{"formula": "amorphous InGaZnO4 cooled from the melt at 270 K/ps", "case": "O atom (bonded to 1 In, 1 Ga and 1 Zn; to 2 In, 1 Ga and 1 Zn without the defect; 3.15 Å from the defect) at an O vacancy (charge 0; the missing O was bonded to 1 In, 1 Ga and 1 Zn; nearest metals Zn at 1.3 Å, Ga at 2.0 Å, In at 2.4 Å, Ga at 3.2 Å and Ga at 3.5 Å)", "xc": "LAK on r2SCAN geometries", "remark": "such values missed their lab check; a learned potential made the glass", "C_Q(¹⁷O) [MHz]": 5.29}